Simulation summary

[r²SCAN] cubic WN in Pm-3m, #221, Si interstitial (remark: not checked against measurements): solution energy of Si relative to bulk Si = -0.62 eV
[PBEsol on rescaled r2SCAN geometries] cubic Pt in Fm-3m, #225, N interstitial, ground-state configuration, N adjacent to 4 Pt, N2 gas as the N reservoir (remark: the same calculation in r2SCAN missed its lab check on heats of solution; run without spin, though r2SCAN would give the crystal moments): heat of solution without zero-point correction = 2.00 eV, solution energy with zero-point vibrational energy (ZPVE) evaluated at the r2SCAN level = 2.05 eV
[DD-PBE0 on r2SCAN geometries] excess Zn atom in non-crystalline Al2O3, in the 0 charge state, mean over the most stable site of each cell (remark: not checked against measurements; a learned potential made the glass): solution energy referenced to the isolated Zn atom = 0.76 eV
[r2SCAN on r2SCAN+rVV10 geometries] amorphous sp²-bonded BN, one NH3 molecule, at one cell's lowest site, centred 2.02 Å from the nearest atom of the undisturbed glass, closest contact N to B 1.62 Å (remark: not checked against measurements; the glass is a bond-switching model; for the intact gas, which may also react with the glass): dissolution energy (referenced to the free gas, negative if favorable) = -1.25 eV
[r²SCAN] cubic W in Im-3m, #229, one iodine atom captured by a single vacancy, I neighboring 14 W, incl. vacancy formation, μ_I from I2(g) (remark: not checked against measurements): heat of solution without zero-point correction = 5.27 eV, heat of solution with zero-point correction = 5.29 eV
[PBEsol on rescaled r2SCAN geometries] CuAl2 in I4/mcm, interstitial Cl, most stable site, Cl next to 4 Al, Cl taken from Cl2 gas (remark: not checked against measurements): heat of solution without zero-point correction = 1.17 eV, solution energy with zero-point vibrational energy (ZPVE) evaluated at the r2SCAN level = 1.19 eV
[optB86b-vdW on r2SCAN geometries] trigonal Ta2C in P-3m1, #164, Co-on-C substitution (remark: not checked against measurements): Co impurity formation energy, referenced to bulk Co and diamond = 5.61 eV
[RPBE on r2SCAN geometries] Al3Sc in Pm-3m, Si on Sc's site, rich limits set by the pure elements or spontaneous vacancies, ignoring other compounds (remark: not checked against measurements): heat of solution of bulk silicon at the Al-rich limit = 1.30 eV, heat of solution of bulk silicon at the Sc-rich limit = 3.04 eV
[PBEsol on r2SCAN geometries] hexagonal TiB2 in P6/mmm, #191, Si interstitial (remark: not checked against measurements; may not be converged with the cell's size; it pushes an atom of B off its site): solution energy of Si relative to bulk Si = 8.18 eV
[r2SCAN+rVV10 on r2SCAN geometries] an extra Na atom in amorphous TeO2, charge +1, Fermi level at mid-gap, mean over cells' lowest sites (remark: not checked against measurements; a learned potential made the glass): solution energy referenced to bulk Na = -2.49 eV, solution energy referenced to the isolated Na atom = -3.62 eV
[RPBE on r2SCAN geometries] Nb2N in P-31m, Ru on Nb's site (remark: not checked against measurements): solution energy of Ru relative to bulk Ru and bulk Nb = 2.02 eV
[r²SCAN] excess Ag atom in non-crystalline Ta50Si20N30, geometry-optimized from the largest cavities, site average (remark: not checked against measurements; a learned potential made the glass; the glass settled further at some sites): solution energy referenced to bulk Ag = 1.24 eV